First-principles data

Nb2TiZr3Sc2C8 in C2/m, No. 12 by HSE06 -> theoretical band gap 0.00 eV
GaHf6P2 in P-62m, No. 189 by HSE06 -> theoretical band gap 0.00 eV
Hf2N2O in I4/mmm, No. 139 by HSE06 (remark: doubtful: two programs disagree under PBEsol) -> theoretical band gap 3.03 eV
Mo3WTa in Cm, No. 8, (010)-oriented surface, 8.9-Å-thick slab by r2SCAN -> theoretical band gap 0.00 eV
SnInNi6 in P-6m2, No. 187 by OFR2 -> theoretical band gap 0.00 eV
TiRuSi in Pnma, (100) surface, 12.1 Å film by HSE06 -> theoretical band gap 0.00 eV
AgW in Cmme, No. 67, (100)-oriented surface, 4.7-Å-thick slab by HSE06 -> theoretical band gap 0.00 eV
Pt2NiAl4 in R-3m by PBEsol -> theoretical band gap 0.00 eV